Calculated properties

Q: What does r²SCAN-L give for cubic Al8IrAgCo6 (space group Pm-3m) (remark: doubtful: it includes the strain energy of another functional's geometry)?
A: The Co3AgAl4–Co3IrAl4 mixing energy (Im-3m endmembers as reference) is -9.040 meV per atom.